DFT (PBEsol) predicts that L12 Ni$_3$Ti has a lowest optical phonon at the zone centre (negative if imaginary) of 204.8 cm⁻¹.